DFT (PBEsol) predicts that Se incorporated on the Te sublattice (SeTe) in sphalerite ZnTe (1 in every 16 substituted) has an energy of substitution of -0.4 eV.
DFT (PBEsol) gives Zr$_4$CN$_3$ (space group No. 12) a bulk modulus B$_0$ of 262 GPa.
DFT (LDA) predicts that TaNbTe8 (space group P422) has a polycrystalline shear modulus in the Voigt-Reuss-Hill approximation of 20.15 GPa, a modulus of elasticity (Hill average) of 52.69 GPa, a highest Γ-point phonon frequency of the simulation cell of 224.9 1/cm, a Poisson's ratio (Hill) of 0.308, an isotropic aggregate V$_P$ of 3.079 km/s and a polycrystalline transverse sound velocity of 1.623 km/s.
DFT (PBEsol) predicts that Al incorporated on the In sublattice (AlIn) (next to 10 Au and 2 Ni) in Ni$_5$Au$_7$AgIn$_3$ (space group No. 38) (1 in every 6 substituted) has a density of electronic states g(E) within roughly 0.4 eV on either side of the Fermi level of 0.616 states/eV per atom.
DFT (PBE) gives Sc substituting for In in InAlN2 (space group P3m1) (1 in 9) an energy of substitution of -3.6 eV.
PBE+D3(BJ) predicts that a sheet of CdHgPCl (space group R3m) (2 layers) has a mean NN distance of 2.549 angstrom, an out-of-plane distance between the outermost atoms of 10.82 angstrom and an average interlayer distance d of 7.053 angstrom.
DFT (PBEsol) gives Ta incorporated on the Nb sublattice (TaNb) (site 5 of 8) in Nb$_2$CN (space group No. 6) (1 in every 16 substituted) (remark: doubtful: the cells may differ in a second way, such as a distortion that only some of them made, so their differences needn't come from the stated change) an energy of substitution of -0.1 eV.
DFT (PBEsol) predicts that a (11$\bar{2}$0)-oriented surface of ordered Sn$_{0.5}$Ge$_{0.5}$S$_{0.5}$Te$_{0.5}$ (space group No. 160) (8.3 Å thick layer) has a calculated minimum direct energy gap of 0.753 eV.